r2SCAN gives Sr₁₁Ca₃ (space group Immm, orthorhombic) a formation enthalpy of 0.1 eV atom⁻¹. r2SCAN+rVV10 gives Ba₂AsN₂ (space group C2/m, monoclinic) a formation enthalpy of -0.9 eV atom⁻¹. r2SCAN predicts that Ga₃Am(BO₃)₄ (space group C2, monoclinic) has a formation enthalpy of -2.5 eV atom⁻¹. r2SCAN gives Ti₃FeIr₂Ga₂Al (space group Amm2, orthorhombic) a formation enthalpy of -0.7 eV atom⁻¹. r2SCAN+rVV10 gives Ag₆TcBr₁₂ (space group R3̄, rhombohedral) a formation enthalpy of -0.4 eV atom⁻¹. r2SCAN+rVV10 predicts that BaCuBi3 (space group Pmn21) has a formation enthalpy of -0.4 eV atom⁻¹. r2SCAN predicts that BaCuTeF (space group P4/nmm, tetragonal) has a formation enthalpy of -2.1 eV atom⁻¹. r2SCAN predicts that BaHf₃N₄ (space group P6₃/mmc, hexagonal) has a formation enthalpy of -1.7 eV atom⁻¹. r2SCAN gives CaIrO3-type Al₂O₃ (space group Cmcm, orthorhombic) a formation enthalpy of -3.0 eV atom⁻¹. Experiment gives Al2O3 (corundum, R-3c) a formation enthalpy of -1675.7 kJ/mol (single crystal, 298.15 K, combustion calorimetry). r2SCAN gives Cu₃Zn₂ (space group R3̄m, rhombohedral) a formation enthalpy of 0.0 eV atom⁻¹. r2SCAN predicts that ZrNiCuSi2 (space group I-4m2) has a formation enthalpy of -0.7 eV atom⁻¹. r2SCAN predicts that SrAu₂GaGe (space group P4/nmm, tetragonal) has a formation enthalpy of -0.6 eV atom⁻¹.